Formula & Symmetry & Case & Theory & Ionization potential [eV] \\
\hline
cotunnite-type barium chloride & - & (001) surface plane, film thickness 4.7 Å & PBEsol+D3 & 7.97 \\
Al2CO & P-6m2 & (11-20) surface, 8.6 Å film & DFT (LDA) & 5.35 \\
ordered Sn0.5Si0.5O2 & No. 141 & (110) surface plane, film thickness 7.0 Å & DFT-PBE & 7.86 \\
β-germanium nitride & No. 176 & (0001) surface plane, film thickness 4.6 Å & DFT-PBE & 6.09 \\